Simulation summary

Formula, Symmetry, Method, Bulk modulus [GPa]
GaPV2O8, C2/m, GGA-PBEsol, 98